DFT results

When an O atom (neighbours Ga at 1.83 Å (which has 4 O), Zn at 1.91 Å (3 O), In at 2.14 Å (6 O)) in low-density amorphous structure of InGaZnO4 at 5.24 grams per cubic centimetre (quenched structure 3, no defects) is calculated with r²SCAN (remark: not checked against measurements; a learned potential made the glass), the initial-state O 1s core-level shift (CLS) from the mean O binding energy in the defect-free film is 0.03 eV.